Computed values

- O3SrTe (space group No. 14): PBEsol formation energy per atom -2.0 eV per atom
- S2SeTe3Zn6 (space group No. 1), under 2 GPa pressure: HSE06 V/N 24 Å³/atom